At the r2SCAN level, the lanthanum scandium palladium silicide La2ScPd4Si3 (space group P-4m2) shows an abs. cross section per particle volume (small sphere in water, 400–700 nm) of 20 μm²/μm³ and an abs. cross section per particle volume (small sphere in water, 700–1350 nm) of 7.9 μm²/μm³.
At the r2SCAN level, the silver bismuth oxide Ag3BiO4 (space group P-43n) shows an abs. cross section per particle volume (small sphere in water, 400–700 nm) of 10 μm²/μm³ and an abs. cross section per particle volume (small sphere in water, 700–1350 nm) of 13 μm²/μm³.
According to r2SCAN, intermetallic Sc3PdAu2 (space group P4/mmm) has an abs. cross section per particle volume (small sphere in water, 400–700 nm) of 29 μm²/μm³ and an abs. cross section per particle volume (small sphere in water, 700–1350 nm) of 7.6 μm²/μm³.
At the r2SCAN level, intermetallic Ba2Zn3 (space group Immm) shows an abs. cross section per particle volume (small sphere in water, 400–700 nm) of 24 μm²/μm³ and an abs. cross section per particle volume (small sphere in water, 700–1350 nm) of 6.1 μm²/μm³.